Simulation summary

When Li2Tl2STe3 (C2, monoclinic) (+0.5% biaxial strain in the (001) plane) is calculated with r²SCAN, the volume per atom is 31.6 Å^3/atom.
When Sn4PbSeTe4 (Cm, monoclinic) is calculated with GAM (remark: doubtful: it relaxed to a cell whose proportions differ from the given one's by over 8%), the formation enthalpy is -0.27 eV atom⁻¹.